Computed values

Formula, Space group, System, Method, Remark, Result
Ca8Zn7SnO16, P1, no spin, r2SCANh, -, cell volume per atom 12.2 Å³ per atom
Al4SbAs3, P-43m, -, a search for surface states (r2SCAN+rVV10), -, calculated surface Eg with a semi-local functional 1.05 eV
bismuth tetroxide (BiO2), C2/c, (110)-oriented surface, r2SCAN meta-GGA, may be polar, γ_surf 1.06 J/m²
Ca3Be2Si4, P-62m, -, r2SCAN meta-GGA, -, ΔHf -0.47 eV atom⁻¹
orthorhombic lutetium tungstate, -, -, "r2SCAN+U, at the ground state's structure", -, predicted Ce³⁺ 5d level position below the host CBM 0.40 eV
LiGeTaO5, C2/c, -, HSE06 hybrid DFT, -, "calculated smallest direct band-gap energy Eg,dir 5.52 eV; calculated electronic band gap Eg with SOC included 5.48 eV; calculated density 5.63 g/cm3; decomposition energy (negative if stable) -19 meV/atom"
OsSbTe, P21/c, -, "HSE06 with spin-orbit coupling where it matters, averaged at 300 K, over all directions", -, direction-averaged hole mass from HSE06 1.14 m₀
MgCdZn2Te4, I-42m, -, HSE06 hybrid DFT, -, calculated band-gap energy 2.15 eV
Li2PbGeS4, I-42m, -, HSE06+D3, -, magnetization M 0.00 μB/atom
ordered Ba0.2Sr0.8O, C2/m, -, r2SCAN+rVV10, -, rigidity modulus 54 GPa; elastic modulus (E) 136 GPa
KCaI3, Cmcm, (131) surface, r2SCAN meta-GGA, -, γ_surf 0.20 J/m²
MnGe2Se4, Cc, "neutral Ge vacancy, Ge-rich", r2SCAN meta-GGA, -, formation enthalpy 1.63 eV
CeOs2RhB2, Cmmm, -, r2SCAN meta-GGA, the magnetic order is undecided, largest local moment 0.46 μB; magnetization 0.06 T; absolute value of the spin polarization at EF 50 %; energy advantage of parallel spin alignment over the best alternative arrangement 6 meV per magnetic atom
Sn24Ge7VTe32, R3m, -, r2SCAN+rVV10, -, calculated band-gap energy 0.13 eV
Hf2AsTe2, R-3m, -, "r2SCAN+rVV10, at 300 K with vibrations", -, r2SCAN volume at 300 K including vibrational effects 26.03 Å³ per atom
Th5OsPt4, I4/m, -, r2SCAN+rVV10, with spin-orbit coupling, decomposition energy (negative if stable) 42 meV/atom
MgBeTe2, I-42d, -, r2SCAN with spin-orbit coupling, -, linear spin-splitting coefficient at the conduction band minimum (r2SCAN) 0.00 eV Å; Rashba contribution to the spin texture at the conduction band edge (r2SCAN) 0.00 %; valley splitting at the valence band maximum (r2SCAN) 0.000 meV
ZrCo3Ga2, P-3m1, -, r2SCAN meta-GGA, -, ΔHf -0.32 eV atom⁻¹
Li2HfMoO6, Pc, "neutral O vacancy, O-rich chemical potentials", r2SCAN meta-GGA, -, formation enthalpy 3.53 eV
CaNb4O8, Cm, "neutral O vacancy, O-rich chemical potentials", r2SCAN meta-GGA, -, formation enthalpy 5.58 eV
K2Cu2SnTe4, Fmm2, -, HSE06 hybrid DFT, -, "calculated smallest direct band-gap energy Eg,dir 1.01 eV; calculated electronic band gap Eg with SOC included 0.89 eV; calculated density 5.08 g/cm3; decomposition energy (negative if stable) 9 meV/atom"
Ag2BeSiTe4, I-4, -, r2SCAN meta-GGA, -, r2SCAN-calculated ε_inf 9.05
Hf24VGe15, Imm2, -, r2SCAN meta-GGA, -, ΔHf -0.69 eV atom⁻¹
Ba8Sr7Bi8PdIn8O48(1-11) surface, P1, -, r2SCAN meta-GGA, may be polar, γ_surf 1.01 J/m²
forsterite (dimagnesium silicate), -, substitutional Na on the Mg site, "r2SCAN, against HSE06's band edges", -, "acceptor level position above Ev 1.76 eV; trap depth of the deepest defect level, relative to the nearest band edge 1.76 eV"
TlO(OH), Pnma, -, r2SCAN meta-GGA, -, cell volume per atom 11.8 Å³ per atom
YPdGa2, Cmcm, -, r2SCAN+rVV10, -, ΔHf -0.87 eV atom⁻¹
TlZnF3, Pm-3m, -, "r2SCAN+U, scaled to measurement", -, Eem(Mn²⁺) from r²SCAN+U 2.18 eV
Ag3MgF6, P21/c, -, HSE06 hybrid DFT, -, "calculated smallest direct band-gap energy Eg,dir 1.66 eV"
LiMo2O4, Imma, -, r2SCAN+U, -, surface oxygen vacancy formation energy 2.77 eV
Sc3Ir2Ge3(041) surface, Cmcm, -, r2SCAN meta-GGA, -, γ_surf 1.34 J/m²
NbSe2Br2, P-1, -, HSE06 with spin-orbit coupling, -, calculated band-gap energy 1.84 eV